Formula  Theory  Remark  Segregation energy (from the like site 5.7 Å deep, negative if this site is favored) [eV]
Hf in place of one Al atom in the top plane of the Al-terminated NiAl(100) surface  RPBE on rescaled rev-vdW-DF2 geometries  the same calculation in rev-vdW-DF2 missed its lab check on pure metals  -0.69